Computed values

Calculations on MnPd3Al4 (P4/mmm, No. 123) with r2SCAN yield a cell volume per atom of 14.2 Å³ per atom. With r2SCAN, we obtain for ZrTaC (Pmmn, No. 59) a cell volume per atom of 15.6 Å³ per atom.